First-principles data

* anatase (TiO2), N on the O site (NO), net charge -1 e: DFT (r2SCAN) (remark: such values missed their lab check, which had only other elements) initial-state Ti 2p core-level binding-energy shift relative to the perfect crystal, averaged over 3 atoms 1.9 Å from the defect center -0.60 eV, initial-state Ti 2p core-level binding-energy shift relative to the perfect crystal, averaged over 2 atoms 4.3 Å from the defect center -0.15 eV
* tetragonal SrTiO3 (I4/mcm), vacancy of Ti next to interstitial H, charge -3: DFT (r2SCAN) (remark: such values missed their lab check, which had only other elements) initial-state ΔE_B(Ti 2p) w.r.t. perfect crystal (one atom at r = 3.9 Å from defect center, higher-valued of 2 site types at this r) -0.58 eV, initial-state Ti 2p core-level shift ΔE_B with respect to the perfect crystal for the atom at 4.4 Å from the defect centre -0.62 eV